Simulation summary

EuSnN2 (space group P3m1), biaxially strained by -3% in the (10-10) plane
functional: PBE
calculated electronic band gap: 0.00 eV